Computed values

Within RPBE, diffusion of the N vacancy along the (11-22) twin boundary in WC-type TaN (remark: not checked against measurements) is found to have a ΔE_seg (reference: same defect in bulk TaN, negative = segregation favored) of -1.39 eV.